Ba2ZnO2Br2 (C2/m) by r2SCAN meta-GGA => average nearest-neighbor distance around Ba (CN = 3) 2.606 angstrom